DFT results

| compound | system | functional | mean length of the stretching bonds [Å] | Cartesian force constant between the bond's two atoms (along the bond) [eV/Å²] | share of the named motion in the band [%] |
|---|---|---|---|---|---|
| α-cristobalite SiO2(101) with 4.9 single silanols per nm² | band of the Si-O stretch of OH bonded to Si (mixed with the motion of the slab's own bonds; bend of OH bonded to Si; 2 modes per cell) at the reacting site before the step O-SiMe3* + GaMe3 → O-GaMe2* + SiMe4 (earlier: SiMe3(NMe2) binds at O-H and loses NMe2 as HNMe2), 1.6 nm² cell | r2SCAN+rVV10 | 1.624 | 27.3 | 58 |